DFT results

We ran HSE06 on the ZnSc2N(001) surface (Cmcm) (film thickness 4.4 Å) and found that its density of states within about 0.2 eV of the Fermi energy is 0.654 states/eV per atom. We ran rev-vdW-DF2 on the RuTaZr(110) surface (I4mm) (film thickness 11.3 Å) and found that its density of states within about 0.2 eV of the Fermi energy is 0.858 states/eV per atom.